Simulation summary

At the DFT-r2SCAN level, In6TeO12 [R-3] (T/K = 600) shows a lattice contribution to the thermal conductivity parallel to a of 2.2 W/mK, a lattice thermal conductivity along the b axis of 2.2 W/mK and a lattice thermal conductivity κl in the c direction of 3.0 W/mK. According to r2SCAN + SOC, distorted-rutile niobium dioxide [I41/a] (remark: The undoped crystal's own electrons and holes change the coefficient by 10 μV/K or more up to 10¹⁹ per cm³ at 600 K and up to 10²⁰ at 900 K, and the second set's often at heavier doping and lower temperature too. Those values, of which some even have their sign reversed, hang on the gap, and on giving electrons and holes the same relaxation time. r2SCAN usually makes a gap too narrow. HSE06 gives these bands a gap of 1.49 eV; The holes are so heavy that they may hop rather than move in bands, which the calculation assumes) has a Seebeck coefficient along a at zero doping and T = 600 K of -442 uV/K, a Seebeck coefficient along a at zero doping and T = 900 K of -268 uV/K, a thermoelectric power of the undoped crystal parallel to the c axis at 600 K of -57 uV/K and a thermoelectric power of the undoped crystal parallel to the c axis at 900 K of -92 uV/K. At the DFT-r2SCAN level, SrTa2O6 [Pnma] shows a u_rms(O) along a at 298 K of 0.079 Å, an rms vibrational amplitude of O in the b direction at 298 K of 0.074 Å and a 298 K rms displacement ⟨u_c²⟩^(1/2) of oxygen atoms of 0.078 Å. According to DFT-r2SCAN, Ti8ON7 [Fm-3m] has an average linear thermal expansion coefficient at 300 K of 6.5 10⁻⁶/K, an average linear CTE (300–1000 K) of 8.1 10⁻⁶/K, an αL (full QHA, 300 K) of 6.7 10⁻⁶/K, an electronic contribution to the thermal expansion coefficient of 0.1 10⁻⁶/K, a thermodynamic Gruneisen parameter (300 K) of 1.66 and an isochoric temperature derivative of pressure at 300 K of 5.4 MPa/K.